We ran HSE06 on a H–H defect pair (H_i–H_i) in A-La2O3 and found that its (2+/0) transition level above the valence band is 3.18 eV, its (2+/0) transition level below the conduction band is 2.12 eV, its (0/2-) transition level above the valence band is 3.65 eV and its (0/2-) transition level below the conduction band is 1.66 eV.

We ran DD-RSH-CAM on a B-on-Se antisite (B_Se) in Cs3B6H12Se4Br in P6_3mc, No. 186 and found that its (+/0) donor level above the valence band is 3.60 eV, its (+/0) donor level below the conduction band is 3.53 eV, its (0/-) acceptor level above the valence band is 4.06 eV, its (0/-) acceptor level below the conduction band is 3.08 eV, its (-/2-) double acceptor level above the valence band is 6.80 eV and its (-/2-) double acceptor level below the conduction band is 0.34 eV.

We ran r2SCAN with HSE06 band edges on Al on Zn's site in Ag2ZnSiS4 in Pc and found that its (+/-) transition level above the valence band is 2.74 eV and its (+/-) transition level below the conduction band is 0.21 eV.

We ran DD-RSH-CAM on a N-for-Se substitution (N_Se) in Cu6TaNbSe8 in F-43m, No. 216 (Wyckoff position 16e at (0.12, 0.12, 0.12)) and found that its (+/0) donor level above the valence band is 0.57 eV, its (+/0) donor level below the conduction band is 2.16 eV, its (0/-) acceptor level above the valence band is 1.20 eV and its (0/-) acceptor level below the conduction band is 1.54 eV.

We ran HSE06 on an O monovacancy (V_O) in andalusite-type Al2GeO5 (Wyckoff position 4g (0.07, 0.14, 0)) (remark: further charges may be stable; The perfect crystal gains by a distortion that a defect or a carrier set off in another calculation, so it is probably unstable at 0 K, and these numbers are for the undistorted form) and found that its (2+/+) double donor level above the valence band is 2.57 eV, its (2+/+) double donor level below the conduction band is 3.13 eV, its (+/0) donor level above the valence band is 2.59 eV and its (+/0) donor level below the conduction band is 3.11 eV.

When a N-for-O substitution (N_O) in Na3SbO3 in I-43m, No. 217 is calculated with r2SCAN with HSE06 band edges (remark: further charges may be stable), the (0/-) acceptor level above the valence band is 1.91 eV and the (0/-) acceptor level below the conduction band is 2.17 eV.

When a Sn–vacancy defect pair (Sn_In–V_Ga) in CuAu-type In0.5Ga0.5As (atomically ordered alloy) is calculated with HSE06 (remark: Sn_In–v_Ga can rearrange into a lower defect), the (-/2-) double acceptor level above the valence band is 0.33 eV and the (-/2-) double acceptor level below the conduction band is 0.29 eV.

When Al on Si's site in LiSi2N3 in Cmc21 is calculated with HSE06 (remark: further charges may be stable), the (0/-) acceptor level above the valence band is 0.90 eV and the (0/-) acceptor level below the conduction band is 5.60 eV.

We ran r2SCAN with HSE06 band edges on a C-for-O substitution (C_O) in Li4UO5 in I4/m, No. 87 (Wyckoff position 2b at (0, 0, 0.5)) and found that its (4+/3+) transition level above the valence band is 1.56 eV, its (4+/3+) transition level below the conduction band is 2.47 eV, its (0/-) acceptor level above the valence band is 2.83 eV, its (0/-) acceptor level below the conduction band is 1.21 eV, its (-/2-) double acceptor level above the valence band is 3.07 eV and its (-/2-) double acceptor level below the conduction band is 0.96 eV.

We ran r2SCAN with HSE06 band edges on a Ba-for-K substitution (Ba_K) in K2Na4Be2O5 in P4_2/mnm, No. 136 (remark: further charges may be stable) and found that its (+/0) donor level above the valence band is 4.00 eV and its (+/0) donor level below the conduction band is 0.14 eV.

We ran r2SCAN with HSE06 band edges on a C-for-O substitution (C_O) in Hf3O3N2 in Cm, No. 8 (Wyckoff position 2a (0.17, 0, 0.87)) (remark: further charges may be stable) and found that its (4+/3+) transition level above the valence band is 0.85 eV, its (4+/3+) transition level below the conduction band is 3.58 eV, its (3+/2+) triple donor level above the valence band is 0.99 eV, its (3+/2+) triple donor level below the conduction band is 3.44 eV, its (2+/2-) transition level above the valence band is 1.68 eV and its (2+/2-) transition level below the conduction band is 2.75 eV.

When interstitial O (O_i) in brookite (TiO2) is calculated with r2SCAN with HSE06 band edges (remark: further charges may be stable), the (0/2-) transition level above the valence band is 2.50 eV and the (0/2-) transition level below the conduction band is 1.36 eV.

When an O-for-N substitution (O_N) in ordered In0.125Ga0.875N in Cm, No. 8 (Wyckoff position 2a (0.27, 0, 0.67)) is calculated with HSE06, the (+/0) donor level above the valence band is 2.67 eV and the (+/0) donor level below the conduction band is 0.02 eV.

When H at an interstitial site (H_i) in Mg2Zn3SeS4 in I-4m2, No. 119 is calculated with HSE06, the (+/-) transition level above the valence band is 2.14 eV and the (+/-) transition level below the conduction band is 1.39 eV.

We ran r²SCAN on a C–Zr defect pair (C_O–Zr_In) in bixbyite In2O3 (remark: the host may rearrange around C_O–Zr_In(+5); C_O–Zr_In(+5) may not be converged; C_O–Zr_In(+2) has rearranged away from the named sites) and found that its (5+/2+) transition level above the valence band is 1.13 eV.

We ran HSE06 on a Li-for-Zn substitution (Li_Zn) in ilmenite-type ZnGeO3 in R-3, No. 148 and found that its (+/0) donor level above the valence band is 0.51 eV, its (+/0) donor level below the conduction band is 3.91 eV, its (0/-) acceptor level above the valence band is 0.62 eV and its (0/-) acceptor level below the conduction band is 3.80 eV.